Compound & System & Functional & Remark & Result \\
\hline
gas-phase reaction SnEt2 → SnHEt + C2H4 & - & transition-state theory on ωB97M(2)//PBE0-D3(BJ) & not checked against measurements; the saddle lies below the separated products & lg(k∞/s⁻¹) at T = 200 °C 3.2; lg(k∞/s⁻¹) at T = 300 °C 5.0; lg(k∞/s⁻¹) at T = 400 °C 6.3 \\
a-GaZnO (Ga:Zn = 1:2) & O atom (bonded to 2 Ga and 2 Zn; 3.45 Å from the defect) at interstitial H (charge -1; as a hydroxyl; nearest metals Zn at 2.3 Å, Zn at 2.4 Å, Ga at 2.6 Å, Ga at 2.6 Å and Ga at 2.9 Å) & DFT-r2SCAN & such values missed their lab check; a learned potential made the glass; metals trap two of the electrons, and in HSE06 such forms are almost never as stable as charge +1; the sign means little, as η is near 1 & ¹⁷O quadrupolar coupling constant C_Q 2.53 MHz; EFG asymmetry parameter η 0.97 \\